Calculated properties

r²SCAN + T-matrix and Boltzmann transport predicts that Mg incorporated on the Be sublattice in bromellite (beryllium monoxide) (neutral, 1e20 defects/cm³) (remark: this method missed its lab check) has a mean inverse phonon lifetime at 3 THz from defect-induced force-constant changes alone of 0.62 ns⁻¹, a mean inverse phonon lifetime at 4 THz from defect-induced force-constant changes alone of 2.4 ns⁻¹, a mean inverse phonon lifetime at 6 THz from defect-induced force-constant changes alone of 22 ns⁻¹, a mean inverse phonon lifetime at 8 THz from defect-induced force-constant changes alone of 120 ns⁻¹, a mean inverse phonon lifetime at 12 THz from defect-induced force-constant changes alone of 65 ns⁻¹ and a mean inverse phonon lifetime at 16 THz from defect-induced force-constant changes alone of 38 ns⁻¹.

rev-vdW-DF2 gives the reaction H2O* + F* → HF* + OH* on Mo(110) (remark: not checked against measurements) a ΔE_rxn (species adsorbed separately) of 0.24 eV.

DD-PBE0 predicts that N on O's site in amorphous InGaZnO4 of low density (5.53 g/cm³) (at an O site originally bonded to Ga at 1.90 Å, Zn at 2.02 Å, In at 2.11 Å, Zn at 2.12 Å) (remark: a learned potential made the glass; not checked against measurements, and a related check on crystals missed; one site in one model) has a (1+/1-) CTL below the CBM of 1.37 eV and a (1+/1-) CTL above the VBM of 2.41 eV.

rev-vdW-DF2 predicts that surface-bound Al(CH3CH(CH2)CH3)3I on Al3Ta(110) with aluminum termination (remark: this method missed its lab check) has a formation energy taking Al(s), CH4(g), HI(g) and H2(g) as the reference states of 4.89 eV.

r²SCAN+rVV10//rev-vdW-DF2 predicts that the reaction Al(N(CH3)2)3* + TiCpCl3* → Al(N(CH3)2)3Cl* + TiCpCl2* on Al-terminated Al3Ti(110) (remark: this method puts whole depositions too far uphill; may include the slab's own magnetism) has a ΔE_rxn (species adsorbed separately) of -0.70 eV.

ωB97M-V//ωB97X-D3(BJ) predicts that gaseous CH3CH2CH2CH2CH2CH2 (remark: not checked against measurements) has an ionization energy (adiabatic, cation rearranged) of 6.76 eV.

rev-vdW-DF2 predicts that the surface reaction CH2OH_ads → CHOH_ads + H_ads on single-crystal Ir(211) (remark: not checked against measurements) has a ΔE_rxn (species adsorbed separately) of -0.55 eV.

optB88-vdW//rev-vdW-DF2 predicts that the reaction SiBr3Cl* → SiBr3* + Cl* on Si-terminated C49-TiSi2(021) (axes a < c < b) (remark: the same calculation in rev-vdW-DF2 missed its lab check) has an activation barrier relative to the adsorbed reactant of 0.56 eV and an Ea,app (from the gas-phase reactant) of 0.01 eV.